Q: What does r2SCAN give for ordered Cs₁.₅Na₀.₅Re₃C₃N₃S₄ (#53)?
A: The energy separation between the two highest valence bands is 0.00 eV.